We ran r²SCAN on CuCr5S8 (F-43m) and found that its R(450 nm) is 34 %, its R(550 nm) is 32 %, its R(633 nm) is 31 % and its R(650 nm) is 30 %.